Q: What does ωB97M-V//ωB97X-D3(BJ) give for the reactant complex of the gas-phase insertion SiH(N(CH3)2)3 + SiF2 → CH3N(CH3)Si(N(CH3)2)(SiHF2)N(CH3)CH3 (singlet state) (remark: not checked against measurements)?
A: The ΔH(298 K) relative to separated reactants is -64.6 kJ/mol.

Q: What does ωB97M-V//ωB97X-D3(BJ) give for the product complex of the gas-phase ligand exchange WH2Cp2 + TiCl4 → WHCp2Cl + TiHCl3 (singlet state) (remark: not checked against measurements)?
A: The ΔH(298 K) relative to separated reactants is 15.4 kJ/mol.

Q: What does PBE0-D3(BJ)//ωB97X-D3(BJ) give for the initial complex formed between Ta(CH3)3Cl2 and SiF2 in the gas phase en route to the insertion product Ta(SiClF2)(CH3)3Cl (singlet state) (remark: not checked against measurements)?
A: The ΔH(298 K) relative to separated reactants is -17.8 kJ/mol.

Q: What does PBE0-D3(BJ)//ωB97X-D3(BJ) give for the MoOCl3···N2H4 reactant complex on the gas-phase addition pathway to Mo(NH2NH)(OH)Cl3 (doublet state) (remark: not checked against measurements)?
A: The ΔH(298 K) relative to separated reactants is -137.6 kJ/mol.

Q: What does PBE0-D3(BJ)//ωB97X-D3(BJ) give for the reactant complex of the protolysis reaction SnCl2 + HN(CH3)2 → Sn(N(CH3)2)Cl + HCl in the gas phase (singlet state) (remark: not checked against measurements)?
A: The ΔH(298 K) relative to separated reactants is -111.2 kJ/mol.

Task: estimate the ωB97M-V//ωB97X-D3(BJ) result for the gas-phase HfCl4 + GeH4 ligand-exchange product complex before dissociation into HfHCl3 and GeH3Cl (singlet state) (remark: not checked against measurements).
Answer: ΔH(298 K) relative to separated reactants 97.6 kJ/mol

Task: estimate the r2SCAN-D4//ωB97X-D3(BJ) result for the product complex of the gas-phase ligand exchange Ni(CH2CHCH2)Cp + SiH(CH3)3 → NiHCp + Si(CH2CHCH2)(CH3)3 (singlet state) (remark: not checked against measurements).
Answer: ΔH(298 K) relative to separated reactants -25.2 kJ/mol

Task: estimate the PW6B95-D3(BJ)//ωB97X-D3(BJ) result for the reactant complex of the gas-phase oxidative addition Ir(Me-amd)(CO)2 + N2H4 → Ir(Me-amd)(NH2)2(CO)2 (singlet; Me-amd: N,N'-dimethylacetamidinate) (remark: not checked against measurements).
Answer: ΔH(298 K) relative to separated reactants -22.9 kJ/mol

Task: estimate the r2SCAN-D4//ωB97X-D3(BJ) result for the reactant-complex minimum on the gas-phase potential energy surface for the protolysis ScCl3 + CH3C(O)OH → Sc(CH3C(O)O)Cl2 + HCl (singlet state) (remark: not checked against measurements).
Answer: ΔH(298 K) relative to separated reactants -167.6 kJ/mol

Q: What does PW6B95-D3(BJ)//ωB97X-D3(BJ) give for the reactant complex of the gas-phase insertion SiHCl3 + GeH2 → GeH2ClSiHCl2 (singlet) (remark: not checked against measurements)?
A: The ΔH(298 K) relative to separated reactants is -31.4 kJ/mol.

Task: estimate the ωB97M-V//ωB97X-D3(BJ) result for the exit-channel complex of the protolysis Si(OCH3)4(g) + N2H4(g) → Si(NHNH2)(OCH3)3(g) + CH3OH(g) (singlet state) (remark: not checked against measurements).
Answer: ΔH(298 K) relative to separated reactants 19.6 kJ/mol

Task: estimate the PW6B95-D3(BJ)//ωB97X-D3(BJ) result for the product complex of the gas-phase protolysis Sc(acac)3 + HCl → Sc(acac)2Cl + Hacac (singlet; Hacac: acetylacetone (enol), acac: acetylacetonate) (remark: not checked against measurements).
Answer: ΔH(298 K) relative to separated reactants -36.5 kJ/mol

Q: What does PBE0-D3(BJ)//ωB97X-D3(BJ) give for the gas-phase adduct of Al(CH3O)F2 with CH3OH preceding protonolysis to Al(CH3O)2F and HF (singlet state) (remark: not checked against measurements)?
A: The ΔH(298 K) relative to separated reactants is -123.5 kJ/mol.

Task: estimate the ωB97M-V//ωB97X-D3(BJ) result for the reactant complex of the gas-phase ligand exchange SiH2(CH3)2 + AlH3 → SiH3CH3 + AlH2(CH3) (singlet) (remark: not checked against measurements).
Answer: ΔH(298 K) relative to separated reactants -35.0 kJ/mol

Task: estimate the ωB97M-V//ωB97X-D3(BJ) result for the product complex of the gas-phase silylation Al(N(CH3)2)3 + Si2H6 → Al(N(CH3)2)2(SiH3) + SiH3N(CH3)2 (singlet) (remark: not checked against measurements).
Answer: ΔH(298 K) relative to separated reactants -64.6 kJ/mol

Q: What does r2SCAN-D4//ωB97X-D3(BJ) give for the reactant complex of the gas-phase abstraction Ir(acac)3 + H → Ir(CH3C(O)CHC(CH2)O)(acac)2 + H2 (doublet; acac: acetylacetonate) (remark: not checked against measurements)?
A: The ΔH(298 K) relative to separated reactants is -3.4 kJ/mol.

Task: estimate the PW6B95-D3(BJ)//ωB97X-D3(BJ) result for the product complex of the gas-phase ligand exchange Ta((CH3)3CN)(N(CH3)2)3 + Al(CH3)3 → Ta((CH3)3CN)(N(CH3)2)2(CH3) + Al(N(CH3)2)(CH3)2 (singlet state) (remark: not checked against measurements).
Answer: ΔH(298 K) relative to separated reactants -170.3 kJ/mol

Task: estimate the PBE0-D3(BJ)//ωB97X-D3(BJ) result for an intermediate of the gas-phase ligand exchange Ni(acac)2 + Al(CH3)3 → Ni(acac)(CH3) + Al(acac)(CH3)2 (triplet, with both the old and the new bonds; acac: acetylacetonate) (remark: not checked against measurements; a ground state's spin is unsure).
Answer: ΔH(298 K) relative to separated reactants -111.3 kJ/mol

Q: What does PW6B95-D3(BJ)//ωB97X-D3(BJ) give for the precursor complex in the gas-phase ligand metathesis of Nb(CH3)3Cl2 with SiH3N(CH3)2 yielding Nb(N(CH3)2)(CH3)3Cl and SiH3Cl (singlet state) (remark: not checked against measurements)?
A: The ΔH(298 K) relative to separated reactants is -12.3 kJ/mol.

Q: What does r2SCAN-D4//ωB97X-D3(BJ) give for the reactant-complex minimum on the gas-phase potential energy surface for the protolysis HfI4 + CH3CH(CH3)OH → Hf(CH3CH(CH3)O)I3 + HI (singlet state) (remark: not checked against measurements)?
A: The ΔH(298 K) relative to separated reactants is -77.2 kJ/mol.

Task: estimate the PBE0-D3(BJ)//ωB97X-D3(BJ) result for the prereaction complex for the ligand exchange Al(C2H5)2Cl(g) + Zn(C2H5)2(g) → Al(C2H5)3(g) + Zn(C2H5)Cl(g) (singlet state) (remark: not checked against measurements).
Answer: ΔH(298 K) relative to separated reactants -59.1 kJ/mol

Task: estimate the PBE0-D3(BJ)//ωB97X-D3(BJ) result for the reactant complex of the gas-phase ligand exchange Rh(CH2CHCH2)3 + Al(N(CH3)2)3 → Rh(CH2CHCH2)2(N(CH3)2) + Al(CH2CHCH2)(N(CH3)2)2 (singlet state) (remark: not checked against measurements).
Answer: ΔH(298 K) relative to separated reactants -32.7 kJ/mol

Q: What does ωB97M-V//ωB97X-D3(BJ) give for the gas-phase MoH(O)2F + SiH4 ligand-exchange product complex before dissociation into MoH2(O)2 and SiH3F (singlet state) (remark: not checked against measurements)?
A: The ΔH(298 K) relative to separated reactants is -3.8 kJ/mol.